| compound | symmetry | case | functional | remark | result |
|---|---|---|---|---|---|
| zinc oxide | - | N-Na pair (N$_\text{O}$–Na$_\text{Zn}$), charge -1, spin 1/2, about C3v symmetry, nucleus: Zn with 1 N at 1.93 Å and 3 O at 1.98 to 2.01 Å, 1.93 Å from the atom with the most spin, mean of 3 alike | DFT-HSE06 | - | zinc-67 nuclear quadrupole coupling constant (NQCC) -17.4 MHz; nuclear quadrupole coupling asymmetry η 0.84; net spin within the atom's Voronoi cell 0.010 electrons; s-orbital spin population in the atom's PAW sphere -0.007 electrons; PAW-sphere p spin population of the atom -0.005 electrons; d-orbital spin population in the atom's PAW sphere 0.018 electrons |
| amorphous ZrO2 on amorphous Al2O3 | - | O atom (bonded to 3 Zr at 1.96 to 2.27 Å; 1.7 Å from the defect's centre; 0.5 Å into the amorphous ZrO2 from the interface) at an O vacancy (charge +2; 0.9 Å into the amorphous Al2O3 from the interface) in a stack | r2SCAN ΔSCF on HSE06 geometries | atoms' shifts narrowly missed their lab check; one small model of the interface; includes a wider rearrangement of the stack; atoms move off their sites | O 1s CLS vs. the same atom with the defect absent 0.89 eV |
| ordered Mg$_{0.125}$Zn$_{0.875}$Se | F-43m | Pb substitutional on Mg, an ordered alloy | DD-RSH-CAM | - | photoluminescence linewidth at 300 K for recombination of a conduction-band electron with the defect in charge state +1 0.33 eV |
| aqueous cleavage of the Si-C bond of SiF3-C≡CH (a cluster model of a low-k film, as made or after a plasma) by acid hydrolysis with H3O⁺ | - | 3 further explicit waters, etchant at 1 mol/L, an alternative to the lowest path found, associative path | ωB97M-V/C-PCM//B3LYP-D4 | this method missed its lab check; probably too high, as the hydronium must stay beside the bond | activation free energy at 25 °C (largest rise from the reactants or any earlier minimum) 138.5 kJ/mol |
| the gas-phase reaction SrCp2 + NH3 → SrCp(NH2) + CpH | - | - | transition-state theory on PBE0-D3(BJ)//ωB97M-V | not checked against measurements; the saddle lies below the separated products; the barrier from the reactants' complex may be much higher | log10 of the pseudo-first-order rate coefficient (s⁻¹) at 200 °C under 100 Pa of the co-reactant -8.0; log10 of the pseudo-first-order rate coefficient (s⁻¹) at 300 °C under 100 Pa of the co-reactant -5.0 |
| IrCl(CO)$_3$* + O* → IrCl(CO)$_2$* + CO$_2$* on Ir(111) (7.8 O/nm² precoverage) | - | 1.03 nm² cell | harmonic transition-state theory on RPBE//rev-vdW-DF2 | the barrier may be too high, as the path starts above the reactants' lowest state; the layer rearranges into a higher form than its reference, and a lower one may exist; the barrier may be too low, as DFT didn't follow the whole path; a lower path may have been missed; DFT didn't follow the whole path; may be too fast, as any rise to the separated fragments isn't counted | log10 of the forward rate coefficient in s⁻¹ per surface site at 200 °C, for unit coverages of the reactants 1.2; log10 of the forward rate coefficient in s⁻¹ per surface site at 300 °C, for unit coverages of the reactants 3.3; log10 of the forward rate coefficient in s⁻¹ per surface site at 400 °C, for unit coverages of the reactants 4.8 |
| rutile MgF2 | P42/mnm | interstitial W | DD-RSH-CAM | a lower state may be missing; spin-orbit coupling matters here, and is left out; less sure for a partly filled d or f shell; the carriers may be the host's own; a charge may not be stable; the host's gap may be too wide; this method missed its lab check | transition level (+4/+5) above E$_v$ 4.57 eV; transition level (+4/+5) below E$_c$ 9.65 eV |
| bare Ge(100), with buckled dimers (p(2×2)) | - | C atom (in CH3; bonded to 3 H, and to Ge of the surface; one of 2 alike) of the adsorbed product of the step AlMe2* → AlMe* + Me* (earlier: AlMe3 monomer dissociates at its bond to Me), coverage 0.78 per nm² | PBEsol ΔSCF on r2SCAN+rVV10 geometries | its lab check passed, but had no case like this; the product may have lower forms | C 1s core ionization energy (relative to the vacuum level of the surface with no adsorbate, calibrated using one experimental peak) 288.61 eV |
| B3 aluminum phosphide | - | H at an interstitial site, charge -1, no free-carrier scattering, 1e20 defects/cm³ | r2SCAN + T-matrix and Boltzmann transport | this method missed its lab check on dopants that give free carriers; the defect's scattering is probably a little low | reduction in lattice thermal conductivity at 300 K 54 %; added lattice thermal resistivity Δ(1/κ$_L$) at 300 K 11 m K/kW |
| reconstructed NH$_2$- and NH-terminated amorphous Si$_3$N$_4$ surface with 1.7 HF/nm² added | - | recoil ejection of Si(NH2)2 from the surface, kick along the outward normal to the group Si(NH2)2 as a whole, which has 2 Si-N bonds to the surface and whose Si lies 1.98 Å below the highest atom, 1.16 nm² cell at 0 K, one trajectory after a recoil of 13.83 eV | r2SCAN molecular dynamics | a learned potential made the glass | perpendicular kinetic energy E$_⊥$ of Si(NH$_2$)$_2$ at 8.11 fs 11.46 eV; perpendicular kinetic energy E$_⊥$ of Si(NH$_2$)$_2$ at 16.86 fs 7.71 eV; perpendicular kinetic energy E$_⊥$ of Si(NH$_2$)$_2$ at 28.86 fs 3.84 eV; perpendicular kinetic energy E$_⊥$ of Si(NH$_2$)$_2$ at 48.36 fs 1.19 eV; perpendicular kinetic energy E$_⊥$ of Si(NH$_2$)$_2$ at 78.3 fs 0.67 eV; perpendicular kinetic energy E$_⊥$ of Si(NH$_2$)$_2$ at 114.73 fs 0.57 eV |
| Co(iPr-dad)2 adsorbed on Co/Si-terminated CoSi(100) precovered with 0.6 iPr-dad per nm² | - | 1.56 nm² cell, iPr-dad: 1,4-diisopropyl-1,4-diazabutadiene | r2SCAN+rVV10//rev-vdW-DF2 | the same calculation in rev-vdW-DF2 missed its lab check on clean surfaces; the energy of spin polarization is rev-vdW-DF2's; the slab's lower magnetic state isn't used | adsorbate binding energy (negative = attractive) -1.44 eV; ΔΔE_ads vs. clean surface (positive = weaker binding) 0.68 eV |
| hydroxylated α-Al$_2$O$_3$(1-102) surface with 4.1 terminal and 4.1 bridging OH groups per nm² | - | band of the bend of OH bonded to three Al (the 3rd highest in wavenumber of 4 such; one mode per cell) at the reacting site after the step O-H* + SiMe3(NMe2) → O-SiMe3* + HNMe2, 1.2 nm² cell | r2SCAN+rVV10 | not checked against measurements; the product may have lower forms | IR intensity per cell with the field normal to the surface 11 km/mol |
| SiH$_3$SiH$_2$SiH$_2$ adsorbed on Ni/Si-terminated NiSi(111) precovered with 0.6 iPr-dad per nm² | - | 1.54 nm² cell, iPr-dad: 1,4-diisopropyl-1,4-diazabutadiene | rev-vdW-DF2 | - | net Bader charge of the adsorbate -0.11 e; ΔΦ (after minus before adsorption) 0.05 eV; harmonic ν$_{max}$ of the adsorbate 2145 cm⁻¹ |
| amorphous GaZnO_x (Ga/Zn = 1/1) | - | Zn atom (with a share of the trapped electrons; neighbours O at 1.93, 2.13 and 2.21 Å; nearest metal Ga at 2.39 Å; 1.84 Å from the defect) at an O vacancy (charge 0; the missing O was bonded to 2 Ga and 1 Zn; nearest metals Ga at 1.4 Å, Zn at 1.8 Å, Ga at 2.0 Å, Zn at 3.1 Å and Zn at 3.2 Å) | LAK ΔSCF on r2SCAN geometries | not checked against measurements; a learned potential made the glass | XPS chemical shift ΔE$_b$ of the Zn 2p level relative to its mean in the defect-free film 0.05 eV |
| amorphous Al$_2$O$_3$ on an amorphous InGaZn$_4$O$_7$ substrate | - | O vacancy with added N (charge +1; 5.3 Å into the amorphous Al2O3 from the interface; nearest its centre are N at 0.0 Å, O at 1.5 Å and Al at 1.9 Å) in a stack | PBEsol on HSE06 geometries | atoms' shifts narrowly missed their lab check; one small model of the interface | defect-induced O 1s BE shift without final-state effects (one atom 3.1 Å from the defect center, higher signed value of the 2 site types there) 0.47 eV; initial-state O 1s binding energy shift due to the defect, for a single atom 3.2 Å from the defect centre 0.22 eV; initial-state Al 2p binding energy shift due to the defect, for a single atom 3.2 Å from the defect centre 0.36 eV |
| amorphous InGaO_x (In/Ga = 3/1) | - | O atom (bonded to 3 In and 1 Ga; 2.66 Å from the defect) at interstitial H (charge +1; as a hydroxyl; nearest metals Ga at 2.2 Å, In at 2.6 Å, In at 2.6 Å, In at 2.7 Å and In at 2.7 Å) | HSE06 on r2SCAN geometries | such values missed their lab check; a learned potential made the glass | ¹⁷O C_Q 2.75 MHz |
| the reaction Si3H8* → SiH3SiH2SiH2* + H* on Ni-terminated δ-Ni2Si(100) (axes b < a < c) precovered with 2.9 CH2CHCH2 per nm² | - | 1.05 nm² cell | r2SCAN+rVV10//rev-vdW-DF2 | the same calculation in rev-vdW-DF2 missed its lab check on clean surfaces' barriers; the layer rearranges into a higher form than its reference, and a lower one may exist; an adsorbate has partly split; it may split as it lands | forward barrier E$_a$,fwd, referenced to the adsorbed reactant 0.34 eV |
| hydroxylated hexagonal La2O3(0001), with 10.0 OH per nm² | - | O atom (bonded to H and C, and to La of the surface; accepting 2 H bonds from O, donating an H bond to O) of intact adsorbed iPrOH, coverage 0.83 per nm² | PBEsol ΔSCF on r2SCAN+rVV10 geometries | its lab check passed, but had no case like this; one of several forms of this termination; the surface is metastable, as it has a lower form; a little less sure, as it converged slowly | O 1s core ionization energy (relative to the vacuum level of the surface with no adsorbate, calibrated using one experimental peak) 535.87 eV |
| cubic SrTiO$_3$ (Pm-3m) with a 1.23% F fraction on the O sublattice (6.2×10²⁰ cm⁻³) | - | periodic array of neutral dopants, at the undoped r2SCAN lattice, no spin-orbit coupling | LAK on r2SCAN geometries | not checked against measurements; forms that distort the whole host were lower | ratio of free-electron concentration to dopant concentration 1 |
| gas-phase abstraction Ru(cod)(CO)3 + Cl → Ru(cyclo[CH2CH2CHCHCH2CHCHCH])(CO)3 + HCl | - | cod: 1,5-cyclooctadiene | ωB97X-D3(BJ) | - | Hirshfeld charge q(Ru) in the first product 0.29 e; length of the newly formed Cl–H bond in the second product 1.28 Å; Mayer bond order between the newly bonded Cl and H atoms in the second product 0.99; Hirshfeld (stockholder) charge on the second product's Cl atom -0.13 e |
| C hopping along the Cu/TiN coincidence interface (Cu(111) ∥ TiN(111), N-terminated) | - | matched at 4:3 surface cells, rotated by 30°, TiN strained by -2.4% and -2.4% | RPBE | the same calculation in r2SCAN missed its lab check; an idealized interface | energy of the segregated solute minus that at its most stable site in bulk Cu -0.26 eV |
| near-interface N vacancy in Al$_2$SiO$_5$/GaN(0001) | - | 0.8 Å into the GaN from interface 2, the N face, (000-1), of GaN against Al2SiO5, at a site bonded to 3 Ga + 1 Si | DFT-HSE06 | one site in one model; a metastable level; includes a wider rearrangement of the stack; this method missed its lab check | defect transition level above the valence band of GaN for charge +2 → +1, without lattice relaxation after the transition 1.82 eV; E(q = +1, geometry of q = +2) − E(q = +1, relaxed geometry) 1.12 eV; defect transition level above the valence band of GaN for charge +1 → +2, without lattice relaxation after the transition -0.21 eV; E(q = +2, geometry of q = +1) − E(q = +2, relaxed geometry) 0.91 eV; mass-weighted structural difference between the equilibrium geometries in charge states +2 and +1 3.8 amu^½ Å |
| amorphous mixed oxide of indium, gallium and zinc in the atomic proportions 4:1:1 | - | O atom (bonded to 3 In; 3.67 Å from the defect) at interstitial H (charge -1; as H on metal; nearest metals Ga at 1.6 Å, In at 2.0 Å, In at 3.1 Å, In at 3.3 Å and In at 3.4 Å) | LAK on r2SCAN geometries | such values missed their lab check; a learned potential made the glass; usually not the lowest form at this charge; includes a lasting rearrangement of the glass | ¹⁷O C_Q 4.75 MHz |
| amorphous CaMgSi2O6 | - | reaction Si-O + HF → Si-F + H-O of one molecule with one Si-O bond, at one 1.91 Å bond picked for a low product, with the attacked Si bonded to 5 O, and the leaving O to 2 Si and 1 Mg at angles of 93° and 138° to the bond | r2SCAN+rVV10 | this method missed its lab check on reaction energies; a learned potential made the glass; other bonds change too; the search is unsure in glasses with a metal; the molecule splits at another bond first | G(products) − G(reactants) at 25 °C with each gas at 1 bar -0.95 eV; G(products) − G(reactants) at 400 °C with each gas at 1 bar -0.34 eV; G(products) − G(reactants) at 900 °C with each gas at 1 bar 0.46 eV |